At the r2SCAN+rVV10 level, P6422 TaSi2(10-11) on P42/mnm TiO2(100) shows a shortest interfacial contact distance of 1.69 Å and an interface dipole Δ of -0.91 eV.
According to r2SCAN+rVV10, a film of hexagonal Pr(0001) on orthorhombic Si2N2O(010) has a shortest interfacial contact distance of 2.41 Å and an interface dipole Δ of -0.93 eV.
At the r2SCAN+rVV10 level, a film of orthorhombic YGe(001) on rhombohedral MoS2(0001) shows a shortest interfacial contact distance of 2.82 Å and an interface dipole Δ of -1.45 eV.
At the r2SCAN+rVV10 level, a film of hexagonal Mo2GaC(10-10) on tetragonal LuPO4(100) shows a shortest interfacial contact distance of 2.28 Å and an interface dipole Δ of 0.07 eV.